DFT results

Q: What does harmonic transition-state theory on rev-vdW-DF2 give for the reaction Ru(CH2CHCH2)2(cod)* → Ru(cyclo[CCH2CH2CHCHCH2CH2CH])(CH2CHCH2)2* + H* on Ru(0001) precovered with 7.5 O per nm² (1.59 nm² cell, cod: 1,5-cyclooctadiene) (remark: this method missed its lab check on clean surfaces' barriers; the barrier may be too high, as the path starts above the reactants' lowest state; any barrier to entering the layer is left out; may be too fast, as any rise to the separated fragments isn't counted)?
A: The log₁₀ of the reaction probability per gas-surface collision at 300 °C, without blocking by the layer is -2.5.

Q: What does harmonic transition-state theory on RPBE//rev-vdW-DF2 give for the reaction Rh(C2H4)2(Cp)* → Rh(C2H4)2* + (Cp)* on Rh(111) precovered with 5.1 O per nm² (1.57 nm² cell) (remark: any barrier to entering the layer is left out; only an estimate, as no saddle converged; may be too fast, as any rise to the separated fragments isn't counted)?
A: The log₁₀ of the reaction probability per gas-surface collision at 300 °C, without blocking by the layer is -18.2.

Q: What does harmonic transition-state theory on RPBE//rev-vdW-DF2 give for the reaction MoH2Cp2* → MoH2(Cp)* + (Cp)* on Mo(321) precovered with 1.8 (Cp) per nm² (cell cross-section 1.67 nm^2) (remark: the barrier may be far too high, as the path may not begin at the reactant's lowest pose; any barrier to entering the layer is left out; may be too fast, as any rise to the separated fragments isn't counted)?
A: The log₁₀ of the reaction probability per gas-surface collision at 300 °C, without blocking by the layer is -5.5.

Q: What does harmonic transition-state theory on RPBE//rev-vdW-DF2 give for the dissociation of adsorbed CH3CH(CH3)OH into adsorbed CH3C(CH3)OH and H on Ir(111) at an EtCp precoverage of 1.9 nm⁻² (cell cross-section 1.61 nm^2) (remark: any barrier to entering the layer is left out; may be too fast, as any rise to the separated fragments isn't counted)?
A: The log₁₀ of the reaction probability per gas-surface collision at 300 °C, without blocking by the layer is -12.4.